Li3MoBr6 (P31m, #157) by r²SCAN+D4 → net spin moment 0.0 μB per atom
K2FeIO6 (R-3m) by DFT-r2SCAN → formation energy -1.2 eV atom⁻¹
SrHfTa2O8 (P2/c, #13) by DFT-HSE06 → calculated minimum direct energy gap 5.90 eV, bandgap calculated with spin–orbit coupling (SOC) 5.85 eV, density ρ 8.00 g/cm³, formation energy ΔE_cp relative to the most competing phases 47 meV atom⁻¹
SrGa3 (Cmcm, #63) by r²SCAN+rVV10 → calculated band gap 0.0 eV
YCo5 (Cmmm, #65), transition: Curie by PBE linear response, mean field → T_C^MFA (linear response) 1479 K
Ba2TaO3N (Cmme, #67) by DD-r²SCANH with spin-orbit coupling → calculated band gap 2.5 eV
LiEuCu2P2 (P-3m1, #164) by DFT-r2SCAN → modulus of elasticity in shear 53 GPa, E 131 GPa
PbThO3 (P21/m) by DFT-r2SCAN → volume per atom 18 Å^3/atom
NaScGe2O6 (C2/c) by DFT-r2SCAN → density ρ 4.13 g/cm³, formation energy ΔE_cp relative to the most competing phases -36 meV atom⁻¹, cohesion energy 5.42 eV atom⁻¹
CsTlF2 (R-3m) by DFT-HSE06 → net spin moment 0.0 μB per atom
FePd2Au (I4/mmm, #139) by DFT-r2SCAN → net spin moment 1.0 μB per atom
Ca2CrO4 (Cmce, #64) by r²SCAN+U → density ρ 4.01 g/cm³
PdPtBr4 (C2/c, #15) by HSE06+D3 → net spin moment 0.0 μB per atom
ThRu2Si2 (I4/mmm, #139) by DFT-r2SCAN → density ρ 9.44 g/cm³, cohesion energy 6.57 eV atom⁻¹, density of states at the Fermi level 0.45 per eV per atom
RuIrF8 (C2, #5) by r²SCAN+rVV10 → maximum local magnetic moment 1.07 Bohr magnetons, volume magnetization μ_0M 0.28 T, lowest energy among non-FM spin configurations, referenced to FM 0.6 meV per magnetic atom
KLaOs4P4 (Cmmm, #65) by r²SCAN+rVV10 → net spin moment 0.0 μB per atom
TiNb2Zn (P4_2/mmc, #131) by DFT-r2SCAN → calculated band gap 0.0 eV
KOH·H2O (Cm, #8) by r²SCAN+rVV10 → formation energy -1.3 eV atom⁻¹ [measured: KOH(H2O) (phase not stated): formation enthalpy = -179.6 kcal/mol, or -1.298 eV/atom (298 K)]
Y3Co (Pnma, #62) by DFT-PBE → density ρ 5.21 g/cm³, formation energy ΔE_cp relative to the most competing phases -8 meV atom⁻¹, cohesion energy 4.54 eV atom⁻¹, density of states at the Fermi level 1.25 per eV per atom
Lu3HfN4 (Pm-3m, #221) by DFT-r2SCAN → bulk modulus K 213 GPa
LuRuO4 (Pca2_1, #29) by DFT-r2SCAN → density ρ 8.11 g/cm³, formation energy ΔE_cp relative to the most competing phases 62 meV atom⁻¹, cohesion energy 5.88 eV atom⁻¹
KLi2F3 (Immm, #71) by DFT-r2SCAN → density ρ 2.68 g/cm³, formation energy ΔE_cp relative to the most competing phases 10 meV atom⁻¹, cohesion energy 4.19 eV atom⁻¹
Mn2(OH)3Br (R-3m) by DFT-PBE → maximum local magnetic moment 4.18 Bohr magnetons, volume magnetization μ_0M 0.00 T, lowest energy among non-FM spin configurations, referenced to FM -39 meV per magnetic atom
NbV3O8 (Immm, #71) by r²SCAN+U → density ρ 4.96 g/cm³